Relaxed structures from a DFT study of interstitial N at the Si core of the basal 30° Shockley partial in SiC (P63mc)

They can include metastable forms and reference structures, such as a clean host or a free molecule. Learned potentials proposed many of the starting structures, and made any amorphous part.

The defect in the dipole's cell (C448NSi448, charge -1), relaxed in r2SCAN:
897
Lattice="19.1785 -20.1684 -0.681 18.2296 20.1684 0.7312 0 0 12.3107" pbc="T T T"
Si 11.868 0.264 0.048
Si 17.145 0.313 0.035
Si 20.831 -2.192 0.148
C 15.394 -0.33 0.09
C 17.267 -17.957 0.185
Si 20.832 -17.332 0.193
C 20.885 -15.442 0.247
Si 19.112 -4.724 0.238
C 19.06 -2.83 0.167
C 24.458 -2.768 0.211
Si 15.494 -2.219 0.197
C 15.549 -15.435 0.275
Si 19.11 -14.809 0.255
C 19.14 -12.913 0.288
C 24.501 -12.928 0.318
Si 15.583 -12.289 0.318
Si 20.924 -12.288 0.292
C 15.593 -10.403 0.322
C 20.933 -10.397 0.307
Si 17.369 -9.771 0.303
Si 22.715 -9.759 0.332
C 17.363 -7.878 0.289
C 22.709 -7.859 0.331
Si 15.584 -7.26 0.3
Si 20.923 -7.237 0.295
C 15.565 -5.375 0.275
C 20.904 -5.345 0.257
Si 13.784 -4.756 0.312
Si 24.492 -4.672 0.304
C 13.744 -2.863 0.277
Si 10.25 -2.319 0.337
Si 26.231 -2.053 0.278
C 13.804 -12.905 0.353
C 10.257 -10.39 0.419
C 26.289 -10.406 0.394
Si 12.037 -9.775 0.37
C 12.034 -7.892 0.354
Si 10.254 -7.286 0.414
Si 26.289 -7.205 0.413
C 10.25 -5.413 0.42
C 26.289 -5.296 0.393
Si 28.071 -9.769 0.46
C 28.069 -7.86 0.49
Si 8.48 -4.785 0.494
C 8.487 -2.906 0.534
C 31.675 -5.353 0.605
Si 29.894 -4.698 0.558
C 29.938 -2.804 0.616
Si 4.997 -2.221 0.649
Si 8.666 0.247 0.592
C 3.22 -2.844 0.665
Si 31.748 -2.189 0.694
C 5.072 -0.327 0.748
C 31.879 -0.296 0.824
Si 3.323 0.312 0.776
Si 35.417 0.32 0.834
Si 30.122 0.34 0.877
C 3.423 2.203 0.872
Si 7.048 2.786 0.938
Si 33.732 2.842 0.95
C 8.846 2.113 0.99
C 30.198 2.242 0.996
C 7.088 4.683 0.998
Si 5.301 5.338 0.965
Si 7.111 7.86 1.046
Si 28.463 2.952 1.095
C 28.486 4.822 1.14
Si 10.697 5.295 1.125
Si 32.012 5.37 1.055
C 10.69 7.208 1.128
Si 25.015 0.473 1.184
C 24.961 2.334 1.228
Si 26.706 5.416 1.222
C 26.706 7.299 1.22
Si 12.472 7.851 1.209
Si 28.486 7.902 1.16
C 12.465 9.75 1.221
Si 24.926 10.401 1.22
C 24.929 12.283 1.218
Si 23.201 2.904 1.34
C 12.496 4.681 1.26
C 23.165 4.782 1.305
Si 16.075 5.35 1.327
Si 21.394 5.387 1.334
C 16.051 7.246 1.284
C 21.377 7.277 1.303
Si 17.826 7.878 1.303
Si 23.151 7.901 1.277
C 17.817 9.767 1.291
C 23.148 9.781 1.26
Si 14.248 10.389 1.264
Si 19.596 10.402 1.289
C 14.255 12.289 1.285
C 19.604 12.295 1.297
Si 12.473 12.922 1.255
Si 17.827 12.916 1.308
Si 23.159 12.91 1.266
C 17.853 14.805 1.34
C 23.174 14.793 1.299
Si 16.08 15.438 1.341
Si 21.41 15.432 1.336
C 14.338 2.189 1.423
C 19.702 2.221 1.423
Si 12.523 2.785 1.355
Si 17.916 2.839 1.425
C 17.862 4.729 1.356
C 16.132 17.333 1.402
Si 17.92 17.964 1.417
C 23.35 -0.266 1.507
Si 19.812 0.325 1.539
C 18.002 19.859 1.493
C 18.062 -0.318 1.579
Si 14.452 0.298 1.602
C 19.929 -17.959 1.717
Si 18.162 -17.33 1.733
C 16.398 -2.845 1.735
C 21.756 -2.805 1.711
Si 18.157 -2.207 1.692
Si 23.548 -2.155 1.718
C 12.662 -0.352 1.695
C 18.213 -15.439 1.787
Si 16.442 -14.807 1.814
Si 21.79 -14.815 1.796
C 16.47 -12.913 1.847
C 21.818 -12.916 1.829
Si 18.25 -12.289 1.831
C 18.261 -10.401 1.84
Si 20.04 -9.765 1.843
C 14.696 -7.881 1.847
C 20.033 -7.869 1.833
Si 18.251 -7.25 1.822
C 18.23 -5.362 1.787
C 23.592 -5.331 1.836
Si 16.446 -4.738 1.796
Si 21.798 -4.704 1.79
Si 12.83 -2.235 1.808
Si 12.921 -12.279 1.903
Si 23.606 -12.293 1.854
C 12.927 -10.399 1.9
C 23.61 -10.397 1.876
Si 14.702 -9.772 1.864
Si 25.395 -9.76 1.924
C 25.391 -7.852 1.937
Si 12.914 -7.267 1.882
Si 23.604 -7.224 1.874
C 12.896 -5.379 1.867
Si 11.115 -4.759 1.942
Si 27.2 -4.652 1.947
C 27.218 -2.736 1.91
Si 9.364 -9.775 1.967
C 9.363 -7.898 1.957
Si 7.59 -7.276 2.018
Si 28.969 -7.229 2.047
C 7.598 -5.4 2.043
C 11.068 -2.832 1.95
C 28.983 -5.33 2.069
Si 5.839 -4.749 2.103
Si 7.665 -2.259 2.116
Si 32.58 -4.724 2.167
C 5.876 -2.856 2.162
C 32.63 -2.828 2.233
Si 2.346 -2.208 2.215
Si 29.047 -2.17 2.167
C 7.825 -0.368 2.195
N 26.15 -0.188 2.206
Si 27.687 0.551 2.217
Si 34.427 -2.202 2.268
C 2.418 -0.313 2.292
Si 0.664 0.319 2.314
Si 6.024 0.287 2.277
C 29.285 -0.313 2.423
C 34.518 -0.307 2.361
Si 32.751 0.325 2.391
C 6.124 2.174 2.445
Si 4.341 2.82 2.429
C 32.838 2.216 2.482
Si 31.079 2.852 2.543
C 4.393 4.712 2.488
Si 9.779 2.726 2.62
C 9.79 4.643 2.627
C 31.12 4.746 2.598
Si 7.999 5.308 2.562
C 8.007 7.218 2.589
C 27.601 2.348 2.657
Si 29.362 5.409 2.672
C 29.375 7.292 2.689
Si 9.792 7.847 2.657
C 9.788 9.75 2.687
Si 25.834 2.879 2.788
C 25.817 4.774 2.777
Si 13.394 5.327 2.801
Si 24.051 5.396 2.832
C 13.375 7.228 2.763
C 18.718 7.258 2.848
C 24.041 7.285 2.812
Si 15.153 7.865 2.812
Si 20.491 7.889 2.842
Si 25.816 7.902 2.765
C 15.144 9.757 2.808
C 20.484 9.775 2.827
C 25.814 9.778 2.751
Si 11.57 10.389 2.751
Si 16.925 10.395 2.829
Si 22.261 10.405 2.804
C 11.573 12.293 2.78
C 16.933 12.291 2.842
C 22.267 12.293 2.807
Si 15.153 12.915 2.833
Si 20.495 12.916 2.837
C 11.605 2.134 2.897
C 22.356 2.246 2.913
Si 20.577 2.852 2.946
C 15.189 4.713 2.867
C 20.522 4.742 2.887
Si 18.743 5.363 2.887
C 15.179 14.806 2.866
C 20.517 14.803 2.869
Si 18.749 15.437 2.888
C 18.795 17.33 2.945
Si 22.473 0.352 3.046
C 17.035 2.207 2.974
Si 15.238 2.823 2.95
C 15.404 -0.334 3.133
C 20.715 -0.302 3.095
Si 17.152 0.311 3.091
C 19.06 -2.829 3.245
Si 20.831 -2.191 3.224
C 17.266 -17.957 3.261
Si 20.833 -17.333 3.268
C 20.886 -15.442 3.324
Si 19.111 -14.809 3.332
C 15.566 -5.375 3.349
C 20.903 -5.35 3.331
Si 19.113 -4.724 3.315
C 13.745 -2.867 3.333
C 24.476 -2.791 3.296
Si 15.495 -2.222 3.261
Si 11.792 0.254 3.296
C 15.55 -15.436 3.351
C 13.806 -12.905 3.43
C 19.14 -12.913 3.365
C 24.498 -12.925 3.395
Si 15.583 -12.29 3.393
Si 20.925 -12.289 3.369
C 15.593 -10.404 3.396
C 20.933 -10.398 3.384
Si 12.036 -9.776 3.445
Si 17.37 -9.771 3.379
Si 22.715 -9.762 3.409
C 12.034 -7.893 3.431
C 17.364 -7.878 3.364
C 22.709 -7.862 3.407
Si 15.585 -7.261 3.377
Si 20.923 -7.24 3.371
Si 13.786 -4.758 3.384
Si 24.489 -4.687 3.378
C 10.255 -10.391 3.496
C 26.288 -10.409 3.471
Si 28.072 -9.774 3.537
Si 10.254 -7.287 3.481
Si 26.289 -7.218 3.49
C 10.249 -5.416 3.49
C 26.292 -5.317 3.476
Si 26.33 -2.212 3.497
C 28.072 -7.867 3.567
Si 8.477 -4.791 3.582
Si 29.894 -4.712 3.644
C 8.475 -2.917 3.645
Si 10.23 -2.317 3.597
C 26.342 -0.404 3.617
C 31.677 -5.358 3.684
C 3.22 -2.843 3.736
C 29.937 -2.819 3.715
Si 4.999 -2.221 3.718
Si 31.743 -2.193 3.781
C 5.082 -0.327 3.791
Si 3.327 0.312 3.833
Si 8.593 0.262 3.841
C 31.853 -0.298 3.924
Si 35.418 0.32 3.91
C 3.426 2.202 3.947
Si 30.08 0.333 3.987
Si 7.034 2.802 4.023
Si 33.731 2.842 4.025
Si 5.298 5.342 4.044
C 8.81 2.137 4.086
C 30.191 2.229 4.085
C 7.08 4.693 4.077
Si 32.013 5.37 4.13
Si 7.11 7.858 4.123
C 10.217 -0.507 4.16
Si 28.452 2.904 4.189
C 28.479 4.79 4.219
Si 10.698 5.295 4.199
C 10.69 7.207 4.204
Si 28.484 7.901 4.236
C 12.501 4.686 4.331
Si 26.705 5.401 4.295
C 26.707 7.289 4.295
Si 12.473 7.849 4.286
C 12.467 9.747 4.298
C 23.149 9.779 4.337
Si 14.249 10.387 4.342
Si 24.926 10.4 4.297
C 24.929 12.283 4.295
Si 12.475 12.918 4.333
Si 23.159 12.91 4.341
C 24.983 2.229 4.371
Si 12.536 2.794 4.426
Si 23.223 2.861 4.436
C 17.861 4.726 4.434
C 23.178 4.755 4.389
Si 16.074 5.348 4.405
Si 21.403 5.374 4.413
C 16.05 7.244 4.362
C 21.382 7.268 4.381
Si 17.826 7.877 4.381
Si 23.153 7.897 4.353
C 17.817 9.766 4.369
Si 19.596 10.401 4.367
C 14.256 12.287 4.363
C 19.603 12.294 4.376
Si 17.827 12.916 4.386
C 17.854 14.805 4.418
C 23.175 14.794 4.371
Si 16.081 15.438 4.419
Si 21.41 15.432 4.411
C 14.355 2.19 4.494
C 19.701 2.218 4.502
Si 17.915 2.836 4.503
C 16.133 17.332 4.478
Si 17.92 17.964 4.494
C 23.346 -0.295 4.614
Si 19.803 0.322 4.615
C 18.002 19.859 4.572
C 18.044 -0.318 4.657
Si 14.537 0.297 4.663
Si 25.11 0.326 4.661
C 19.932 -17.96 4.793
Si 18.163 -17.331 4.809
C 16.387 -2.841 4.813
C 21.739 -2.821 4.786
Si 18.15 -2.207 4.769
Si 23.52 -2.179 4.783
C 12.847 -0.367 4.751
C 18.214 -15.44 4.864
Si 16.443 -14.807 4.891
Si 21.787 -14.811 4.874
C 16.47 -12.912 4.925
C 21.816 -12.914 4.907
Si 18.25 -12.289 4.909
Si 23.604 -12.294 4.933
C 18.26 -10.401 4.918
Si 14.707 -9.778 4.941
Si 20.04 -9.766 4.92
C 14.707 -7.893 4.924
C 20.032 -7.87 4.91
Si 18.25 -7.25 4.899
C 12.93 -5.418 4.944
C 18.226 -5.362 4.864
C 23.587 -5.34 4.914
Si 16.441 -4.736 4.874
Si 21.791 -4.714 4.866
Si 12.876 -2.262 4.882
Si 12.922 -12.277 4.978
C 12.928 -10.397 4.977
C 23.609 -10.399 4.955
Si 9.365 -9.771 5.044
Si 25.394 -9.765 5.003
C 9.365 -7.89 5.035
C 25.39 -7.858 5.017
Si 12.932 -7.287 4.959
Si 23.602 -7.231 4.952
Si 11.156 -4.838 5.016
C 11.168 -3.008 5.02
C 27.239 -2.85 5.042
Si 7.588 -7.277 5.096
Si 28.975 -7.246 5.126
C 7.591 -5.404 5.123
Si 27.205 -4.719 5.051
C 28.992 -5.358 5.153
Si 5.829 -4.755 5.181
Si 32.584 -4.727 5.244
C 5.844 -2.869 5.242
Si 7.602 -2.251 5.198
C 32.64 -2.833 5.309
Si 2.353 -2.208 5.292
Si 29.028 -2.176 5.255
Si 34.432 -2.202 5.344
C 7.614 -0.358 5.295
C 2.438 -0.313 5.368
C 34.526 -0.307 5.435
Si 0.673 0.317 5.39
Si 5.927 0.303 5.368
C 29.168 -0.287 5.513
Si 32.766 0.326 5.46
C 6.099 2.188 5.525
Si 4.331 2.831 5.509
C 32.843 2.218 5.558
Si 31.085 2.855 5.617
C 4.386 4.72 5.566
Si 8.001 5.308 5.638
C 27.579 2.355 5.744
Si 9.798 2.739 5.688
C 9.795 4.65 5.704
C 31.123 4.748 5.672
Si 29.366 5.412 5.737
C 8.007 7.218 5.668
Si 9.793 7.844 5.736
C 13.373 7.225 5.842
C 29.376 7.294 5.76
Si 25.817 7.902 5.839
C 9.789 9.747 5.765
C 25.816 9.78 5.826
Si 11.573 10.384 5.829
C 10.244 -0.516 5.899
Si 25.83 2.915 5.871
C 15.187 4.712 5.948
C 25.817 4.792 5.858
Si 13.392 5.324 5.882
Si 24.05 5.399 5.91
C 18.719 7.257 5.925
C 24.04 7.286 5.889
Si 15.152 7.864 5.89
Si 20.493 7.886 5.919
C 15.144 9.756 5.886
C 20.485 9.773 5.903
Si 16.925 10.394 5.906
Si 22.262 10.404 5.881
C 11.578 12.285 5.858
C 16.933 12.29 5.92
C 22.268 12.294 5.884
Si 15.154 12.913 5.911
Si 20.496 12.917 5.914
C 15.182 14.804 5.943
C 20.519 14.804 5.946
C 11.636 2.152 5.956
C 22.35 2.231 6
Si 15.234 2.822 6.03
Si 20.575 2.849 6.025
C 20.524 4.739 5.965
Si 18.744 5.362 5.964
Si 18.75 15.437 5.965
C 18.799 17.331 6.022
Si 22.444 0.333 6.126
Si 27.574 0.525 6.088
C 17.032 2.207 6.055
C 15.395 -0.33 6.243
C 20.695 -0.31 6.176
C 25.934 -0.32 6.193
Si 11.868 0.264 6.202
Si 17.146 0.311 6.187
C 17.268 -17.957 6.338
Si 20.832 -17.333 6.347
C 19.053 -2.833 6.322
Si 20.821 -2.198 6.3
C 15.551 -15.435 6.428
C 20.885 -15.442 6.402
Si 19.11 -14.809 6.41
C 19.14 -12.913 6.443
Si 20.924 -12.289 6.448
C 17.364 -7.878 6.444
Si 20.922 -7.242 6.45
C 15.565 -5.375 6.429
C 20.9 -5.353 6.411
Si 19.11 -4.727 6.392
C 13.744 -2.863 6.432
C 24.434 -2.816 6.373
Si 15.494 -2.219 6.351
Si 26.218 -2.165 6.434
C 13.806 -12.903 6.506
C 24.5 -12.929 6.473
Si 15.584 -12.289 6.472
C 15.593 -10.403 6.477
C 20.932 -10.398 6.463
Si 12.037 -9.774 6.524
Si 17.37 -9.771 6.458
Si 22.715 -9.762 6.488
C 12.034 -7.891 6.509
C 22.708 -7.862 6.488
Si 15.585 -7.26 6.455
Si 13.785 -4.756 6.467
Si 24.477 -4.707 6.459
Si 10.25 -2.319 6.492
C 10.257 -10.388 6.572
C 26.287 -10.41 6.551
Si 28.072 -9.777 6.617
C 28.07 -7.871 6.647
Si 10.254 -7.285 6.568
Si 26.284 -7.231 6.576
C 10.251 -5.413 6.575
C 26.278 -5.338 6.563
Si 8.48 -4.785 6.649
Si 29.902 -4.712 6.718
C 8.487 -2.906 6.69
Si 8.666 0.247 6.747
C 31.681 -5.36 6.762
C 3.22 -2.844 6.82
C 29.955 -2.818 6.783
Si 4.997 -2.221 6.804
Si 31.757 -2.196 6.853
C 5.072 -0.327 6.903
Si 3.323 0.312 6.931
C 31.882 -0.3 6.985
Si 30.133 0.333 7.049
Si 35.42 0.32 6.986
C 3.423 2.202 7.027
C 8.846 2.113 7.145
Si 7.048 2.786 7.094
Si 33.734 2.843 7.102
Si 5.301 5.337 7.121
C 30.199 2.237 7.157
C 7.088 4.683 7.153
Si 32.014 5.372 7.206
Si 7.111 7.857 7.202
Si 28.471 2.958 7.259
C 28.489 4.824 7.291
Si 10.697 5.294 7.28
C 10.689 7.207 7.284
Si 28.488 7.905 7.31
C 12.495 4.681 7.415
Si 26.711 5.42 7.371
C 16.05 7.245 7.439
C 26.709 7.301 7.371
Si 12.472 7.849 7.365
Si 23.153 7.899 7.43
C 12.466 9.747 7.377
C 17.817 9.766 7.447
C 23.148 9.78 7.414
Si 14.249 10.387 7.42
Si 19.596 10.401 7.444
Si 24.926 10.401 7.374
C 14.257 12.286 7.441
C 24.929 12.283 7.373
Si 12.476 12.916 7.411
Si 23.159 12.91 7.421
C 24.987 2.253 7.453
Si 12.523 2.784 7.51
Si 23.218 2.867 7.515
C 17.861 4.728 7.511
C 23.177 4.758 7.466
Si 16.075 5.349 7.482
Si 21.402 5.375 7.491
C 21.381 7.269 7.459
Si 17.826 7.877 7.458
C 19.604 12.294 7.452
Si 17.828 12.916 7.463
C 17.854 14.805 7.495
C 23.174 14.793 7.454
Si 16.082 15.438 7.496
Si 21.41 15.432 7.491
Si 25.062 0.348 7.644
C 14.338 2.189 7.577
C 19.697 2.218 7.579
Si 17.913 2.838 7.58
C 16.134 17.333 7.556
Si 17.922 17.964 7.571
C 18.004 19.859 7.647
C 18.052 -0.321 7.734
C 23.326 -0.296 7.699
Si 19.799 0.322 7.694
Si 18.152 -2.209 7.848
Si 14.452 0.298 7.756
C 19.929 -17.959 7.872
Si 18.163 -17.329 7.887
C 18.213 -15.439 7.942
C 18.228 -5.363 7.943
Si 21.786 -4.716 7.946
C 16.395 -2.846 7.891
C 21.73 -2.822 7.866
Si 23.504 -2.18 7.867
C 12.662 -0.352 7.85
Si 16.443 -14.806 7.969
Si 21.79 -14.815 7.951
C 16.47 -12.912 8.002
C 21.817 -12.917 7.985
Si 18.25 -12.289 7.987
Si 23.605 -12.294 8.01
C 18.261 -10.401 7.996
C 23.608 -10.399 8.033
Si 14.704 -9.77 8.019
Si 20.04 -9.766 7.999
C 14.697 -7.879 8.002
C 20.033 -7.87 7.99
Si 12.915 -7.266 8.036
Si 18.251 -7.251 7.977
Si 23.6 -7.23 8.035
C 12.896 -5.379 8.022
C 23.584 -5.337 8
Si 16.445 -4.739 7.951
C 27.215 -2.74 8.035
Si 12.83 -2.235 7.963
Si 12.924 -12.274 8.056
C 12.929 -10.395 8.055
Si 9.365 -9.773 8.121
Si 25.393 -9.765 8.084
C 9.363 -7.896 8.112
C 25.387 -7.86 8.101
Si 11.115 -4.758 8.097
Si 27.195 -4.666 8.099
C 11.068 -2.832 8.106
Si 7.59 -7.276 8.172
Si 28.968 -7.232 8.202
C 7.598 -5.399 8.198
C 28.98 -5.331 8.225
Si 5.839 -4.749 8.258
Si 32.584 -4.725 8.323
C 5.876 -2.856 8.318
Si 7.665 -2.259 8.271
Si 29.058 -2.168 8.316
C 32.64 -2.829 8.389
Si 2.347 -2.208 8.37
Si 34.434 -2.202 8.423
C 7.825 -0.368 8.35
C 2.419 -0.313 8.447
Si 6.024 0.287 8.432
C 34.528 -0.307 8.514
Si 0.665 0.319 8.468
Si 32.767 0.327 8.544
Si 27.649 0.558 8.463
C 29.283 -0.3 8.597
C 6.123 2.174 8.6
C 32.846 2.22 8.635
Si 4.341 2.819 8.584
C 4.392 4.712 8.643
Si 31.09 2.861 8.696
C 31.126 4.753 8.748
Si 7.999 5.307 8.717
C 8.007 7.218 8.746
C 27.618 2.382 8.824
Si 9.78 2.725 8.776
C 9.79 4.643 8.783
Si 29.372 5.425 8.819
C 29.378 7.303 8.839
Si 9.792 7.846 8.814
C 9.788 9.748 8.844
Si 25.851 2.934 8.945
C 25.828 4.807 8.929
C 13.374 7.228 8.919
Si 25.818 7.908 8.917
C 25.815 9.783 8.904
Si 11.57 10.388 8.907
C 11.573 12.293 8.935
C 15.188 4.713 9.022
C 20.521 4.742 9.042
Si 13.393 5.327 8.956
Si 18.741 5.363 9.041
Si 24.053 5.404 8.985
C 18.718 7.258 9.003
C 24.042 7.29 8.966
Si 15.153 7.865 8.967
Si 20.491 7.888 8.996
C 15.144 9.757 8.964
C 20.485 9.774 8.981
Si 16.925 10.395 8.984
Si 22.261 10.405 8.958
C 16.934 12.291 8.998
C 22.268 12.294 8.962
Si 15.154 12.914 8.989
Si 20.495 12.917 8.992
C 15.182 14.805 9.021
C 20.517 14.803 9.024
Si 18.749 15.437 9.043
C 26.069 -0.236 9.13
C 11.605 2.134 9.052
C 17.031 2.207 9.129
C 22.341 2.237 9.072
Si 15.236 2.823 9.105
Si 20.568 2.852 9.101
C 18.796 17.33 9.101
Si 17.146 0.311 9.246
Si 22.432 0.341 9.205
C 15.4 -0.335 9.289
C 20.687 -0.307 9.254
C 17.268 -17.957 9.417
Si 20.833 -17.333 9.424
C 19.052 -2.832 9.403
C 24.456 -2.778 9.442
Si 15.494 -2.223 9.417
Si 20.819 -2.195 9.382
C 15.551 -15.434 9.506
C 20.886 -15.442 9.48
Si 19.11 -14.809 9.488
C 19.14 -12.913 9.521
Si 15.584 -12.288 9.549
Si 20.924 -12.289 9.525
C 20.932 -10.397 9.541
Si 17.37 -9.771 9.535
C 17.364 -7.878 9.521
Si 15.585 -7.26 9.533
Si 20.921 -7.24 9.53
C 15.565 -5.375 9.505
C 20.9 -5.35 9.492
Si 13.785 -4.758 9.54
Si 19.109 -4.726 9.473
Si 24.486 -4.681 9.535
C 13.744 -2.867 9.489
Si 26.248 -2.101 9.485
Si 11.792 0.254 9.451
C 13.805 -12.902 9.585
C 24.499 -12.925 9.551
C 15.593 -10.403 9.552
C 26.289 -10.409 9.629
Si 12.038 -9.773 9.601
Si 22.715 -9.761 9.567
C 12.035 -7.891 9.586
C 22.707 -7.86 9.568
Si 10.254 -7.287 9.637
Si 26.287 -7.211 9.647
C 10.249 -5.415 9.645
C 26.286 -5.301 9.627
C 10.258 -10.385 9.651
Si 28.071 -9.771 9.693
C 28.068 -7.861 9.724
Si 8.477 -4.79 9.738
C 31.676 -5.356 9.839
Si 29.896 -4.704 9.796
C 8.475 -2.917 9.8
Si 10.23 -2.317 9.753
C 3.22 -2.843 9.892
C 29.943 -2.813 9.86
Si 4.999 -2.221 9.874
Si 31.751 -2.189 9.933
C 5.081 -0.326 9.947
Si 3.327 0.312 9.988
Si 8.593 0.262 9.996
C 31.877 -0.294 10.072
Si 30.12 0.349 10.127
Si 35.422 0.32 10.066
C 3.426 2.202 10.102
C 8.81 2.137 10.242
C 30.206 2.246 10.235
Si 7.034 2.802 10.179
Si 33.735 2.844 10.181
C 7.08 4.693 10.233
Si 5.298 5.342 10.199
C 10.217 -0.507 10.315
Si 28.478 2.956 10.332
Si 32.014 5.374 10.285
Si 7.111 7.858 10.28
C 28.493 4.828 10.366
Si 10.698 5.295 10.355
Si 26.717 5.433 10.446
C 10.69 7.208 10.361
C 26.711 7.31 10.447
Si 12.472 7.85 10.442
Si 28.489 7.91 10.39
C 24.93 12.285 10.45
C 24.983 2.293 10.495
C 12.501 4.686 10.487
C 23.174 4.769 10.54
C 16.049 7.245 10.517
C 21.38 7.273 10.536
Si 17.825 7.878 10.535
Si 23.151 7.904 10.507
C 12.466 9.749 10.455
C 17.817 9.767 10.524
C 23.148 9.783 10.491
Si 14.249 10.388 10.497
Si 19.596 10.402 10.522
Si 24.927 10.402 10.452
C 14.255 12.288 10.518
C 19.604 12.295 10.53
Si 12.473 12.92 10.488
Si 17.828 12.916 10.541
Si 23.159 12.911 10.497
C 23.175 14.794 10.527
Si 25.124 0.405 10.581
Si 12.536 2.794 10.582
Si 23.213 2.881 10.579
C 17.858 4.728 10.589
Si 16.072 5.349 10.56
Si 21.399 5.381 10.566
C 17.854 14.805 10.574
Si 16.082 15.438 10.575
Si 21.41 15.432 10.566
C 16.135 17.333 10.635
C 23.364 -0.267 10.736
C 14.355 2.191 10.65
C 19.692 2.22 10.656
Si 17.909 2.837 10.658
Si 17.922 17.964 10.65
C 18.004 19.859 10.727
C 18.035 -0.318 10.814
Si 14.536 0.297 10.82
Si 19.788 0.324 10.771
C 19.931 -17.96 10.95
C 21.744 -2.809 10.94
Si 18.147 -2.207 10.927
Si 23.522 -2.153 10.939
C 12.847 -0.367 10.908
Si 18.163 -17.331 10.966
C 18.213 -15.44 11.021
Si 16.442 -14.807 11.048
Si 21.787 -14.811 11.03
C 18.225 -5.361 11.022
Si 16.44 -4.737 11.031
Si 21.794 -4.706 11.023
C 16.385 -2.842 10.971
Si 12.875 -2.262 11.038
C 16.469 -12.912 11.081
C 21.816 -12.914 11.063
Si 12.923 -12.275 11.135
Si 18.25 -12.289 11.065
Si 23.605 -12.293 11.088
C 12.929 -10.395 11.133
C 18.26 -10.4 11.074
C 23.611 -10.397 11.111
Si 14.708 -9.777 11.097
Si 20.039 -9.765 11.077
C 14.707 -7.893 11.08
C 20.031 -7.869 11.068
Si 12.932 -7.286 11.115
Si 18.249 -7.25 11.056
Si 23.603 -7.221 11.111
C 12.929 -5.418 11.1
C 23.591 -5.323 11.074
C 27.201 -2.714 11.113
Si 9.367 -9.77 11.2
Si 25.395 -9.759 11.159
C 9.366 -7.889 11.191
C 25.391 -7.848 11.174
Si 11.156 -4.838 11.172
Si 27.192 -4.641 11.176
C 11.168 -3.008 11.175
Si 7.589 -7.277 11.252
Si 28.965 -7.225 11.28
C 7.591 -5.404 11.278
C 28.975 -5.324 11.302
Si 5.829 -4.755 11.337
Si 32.582 -4.724 11.399
C 5.843 -2.869 11.397
Si 7.602 -2.251 11.353
Si 2.353 -2.208 11.448
Si 29.029 -2.145 11.383
C 32.638 -2.829 11.464
Si 34.432 -2.201 11.5
C 7.613 -0.358 11.451
C 2.437 -0.313 11.524
Si 0.673 0.317 11.547
Si 5.927 0.303 11.523
C 29.201 -0.266 11.615
C 34.53 -0.307 11.591
Si 32.773 0.329 11.618
C 6.099 2.188 11.68
C 32.847 2.22 11.714
Si 4.331 2.831 11.664
C 4.386 4.72 11.721
Si 9.798 2.739 11.843
Si 31.091 2.862 11.774
C 31.125 4.753 11.828
Si 8.001 5.309 11.794
C 8.008 7.219 11.823
C 27.586 2.432 11.854
C 9.795 4.65 11.86
Si 29.368 5.422 11.899
C 29.376 7.301 11.919
Si 9.793 7.847 11.891
C 9.788 9.751 11.921
Si 25.832 2.974 11.99
C 25.819 4.833 11.999
Si 13.391 5.324 12.037
C 13.373 7.226 11.997
C 24.038 7.299 12.043
Si 15.152 7.865 12.045
Si 25.818 7.907 11.997
C 15.144 9.757 12.042
C 25.816 9.784 11.983
Si 11.57 10.391 11.985
Si 22.262 10.406 12.037
C 11.571 12.297 12.013
C 22.269 12.295 12.04
C 10.243 -0.516 12.055
C 25.98 -0.214 12.054
C 11.636 2.153 12.112
C 22.341 2.246 12.14
C 15.186 4.712 12.103
C 20.519 4.745 12.118
Si 18.741 5.365 12.118
Si 24.046 5.417 12.061
C 18.717 7.259 12.08
Si 20.49 7.891 12.073
C 20.484 9.776 12.058
Si 16.925 10.395 12.062
C 16.933 12.291 12.075
Si 15.153 12.915 12.066
Si 20.496 12.917 12.07
C 15.181 14.806 12.099
C 20.519 14.804 12.102
Si 18.75 15.437 12.121
Si 27.646 0.614 12.183
C 17.031 2.208 12.212
Si 15.233 2.823 12.186
Si 20.567 2.856 12.175
C 18.799 17.332 12.179
C 20.699 -0.305 12.32
Si 22.44 0.351 12.256
